[PBEsol on r2SCAN geometries] amorphous SiO2 between Ru(0001) electrodes with 1.1 more O per nm², Si on Ru's site (in the electrode's outer plane; nearest its centre are Si at 0.0 Å, Ru at 2.5 Å and Ru at 2.5 Å) in a stack (remark: atoms' shifts narrowly missed their lab check; one small model of the interface): defect-induced chemical shift of the ruthenium 3d binding energy (initial state, one atom, lower-valued of 2 environments at 2.5 Å from the defect centre) = -0.25 eV, initial-state Ru 3d core-electron binding energy shift (ΔCEBE) induced by the defect on one atom lying 2.5 Å from its centre, the higher in value of 2 classes at that radius = -0.16 eV, initial-state Ru 3d core-electron binding energy shift (ΔCEBE) induced by the defect on one atom lying 2.6 Å from its centre, the 3rd of 3 classes at that radius from highest to lowest value = -0.21 eV, defect-induced chemical shift of the ruthenium 3d binding energy (initial state, one atom, 2nd highest value among 3 environments at 2.6 Å from the defect centre) = -0.10 eV, change in Ru 3d binding energy on introducing the defect (initial-state model, single-atom value, highest among 3 kinds of site 2.6 Å from the defect centre) = -0.04 eV, defect-induced Ru 3d core-level binding-energy shift without final-state effects, for an individual atom 2.7 Å from the defect centre = -0.04 eV